First-principles data

Hg3Mg2SeTe4 (Immm); GGA-PBEsol; ΔH_f: -0.4 eV atom⁻¹
N3Zr4 (R3m), -0.8% isotropic strain within the (0001) plane; MACE-MPA-0 (machine-learned potential); E(ε) − E(0): 2.029 meV/atom; average in-plane stress (tensile positive): -2.901 GPa
NICl6 (P-421m); PBEsol+D3(BJ) (remark: doubtful); hole conductivity effective mass (directional harmonic mean): 6.924 m_e
Al2FeLa3O9 (Cmmm), ε_[010] = -1.6%, uniaxial; AM05; DOS within ~0.4 eV of E_F: 0.197 states/eV per atom; spin polarization near the Fermi level: -31.40 %; maximum spin magnetic moment on a single atom: 3.387 Bohr magnetons
alpha-CuInSe2, strained +1.8% in shear between [001] and [100]; r²SCAN; average nearest-neighbor distance: 2.470 angstrom; smallest first-neighbour distance of copper: 2.421 angstrom; maximum first-shell bond length around copper: 2.426 angstrom
Ruddlesden-Popper Ba2O4Sn (I4/mmm), strained +4.5% in shear between [110] and [001]; r²SCAN; calculated minimum direct energy gap: 3.739 eV
AsBi2Se2 (C2/m); LC-ωPBE; calculated band-gap energy: 4.1 eV
CsRbK2Pt2Te4 (C2), -0.5% biaxial strain in the (010) plane; HSE; maximum first-shell bond length around platinum: 2.651 angstrom; out-of-plane strain normal to (010): 0.258 %
AuCrRh6 (P4/mmm); SevenNet-l3i5 (machine-learned potential); bulk modulus: 252 GPa
AlBa2Co (R3m); PET-OMat-S (machine-learned potential); ΔH_f: 0.0 eV atom⁻¹
LuInSn2 (P4/nmm), +3% shear strain between [110] and [001]; HSEsol; DOS within ~0.2 eV of E_F: 0.366 states/eV per atom; E(ε) − E(0): 2.032 meV/atom; stress in shear: 0.923 GPa
MoCoNi2 (P4/mmm); PBEsol+DMFT; highest long-lived on-site d-electron moment in the paramagnetic (PM) phase: 0.337 Bohr magnetons; largest equal-time local magnetic moment of any d shell: 1.796 Bohr magnetons; quasi-particle mass in units of the bare band mass: 1.369
Sc6Ni2Ga3Sn (I4mm); r²SCAN; ΔH_f: -0.6 eV atom⁻¹
Ca2CoNi3 (C2/m); r²SCAN; DOS within ~0.4 eV of E_F: 0.726 states/eV per atom; polycrystalline shear modulus in the Voigt-Reuss-Hill approximation: 38.59 GPa; E_Hill: 101.6 GPa; frequency of the highest optical mode at Γ in the computed cell: 262.0 1/cm; maximum spin magnetic moment on a single atom: 1.782 Bohr magnetons; Voigt-Reuss-Hill Poisson ratio ν_VRH: 0.316
C10HgMn2O10 (P-1); rVV10; ΔH_f: -0.9 eV atom⁻¹
Ba2CdIn6 (P-3m1); OFR2 (remark: doubtful: it includes the strain energy of another functional's geometry); ΔH_f: -0.4 eV atom⁻¹
Al5Ni2Ru3 (P2/m), +0.75% isotropic strain within the (001) plane; r²SCAN; volume per atom: 13 Å^3/atom
Ag2In3Ni (P3m1); r²SCAN; calculated band-gap energy: 0.0 eV
BiIrTi6 (Pm-3), at 6 gigapascals; GGA-PBEsol; volume per atom: 16 Å^3/atom
RuSiZr (Imm2); DFT-LDA (remark: doubtful: it includes the strain energy of another functional's geometry); ΔH_f: -0.7 eV atom⁻¹
LiO6Pb2Ti (I4/m); GGA-PBEsol; ΔH_f: -1.6 eV atom⁻¹
beta-O5V2, (001)-plane biaxial strain: +2%, cell clamped out of plane; vdW-DF-C09; hole conductivity effective mass (directional harmonic mean): 2.256 m_e
GeSi7 (Cm), +0.8% isotropic strain within the (010) plane; HSE06@PBE; calculated band-gap energy: 1.1 eV
FeCo5Li2 (I4/mmm); MACE-MPA-0 (machine-learned potential); lowest optical phonon frequency at Γ (imaginary shown as negative): 105.8 1/cm